Q: What does HSE06 give for interstitial Mo in zinc-blende InSb [F-43m] (remark: this charge state isn't settled)?
A: The d_min(Mo–Sb), q = +1 is 2.87 Å.